Computed values

Q: What does HSE06 on r2SCAN geometries give for a Ga atom (bonded to 4 O; 3.92 Å from the defect) at an O vacancy holding two H (charge 0; as two H on metals; the missing O was bonded to 3 In and 1 Zn; nearest metals In at 2.1 Å, In at 2.3 Å, Zn at 2.3 Å, In at 2.4 Å and Zn at 2.9 Å) in non-crystalline InGaZnO4 (remark: such values missed their lab check; a learned potential made the glass; includes a lasting rearrangement of the glass)?
A: The quadrupole coupling C_Q of ⁷¹Ga is -7.9 MHz.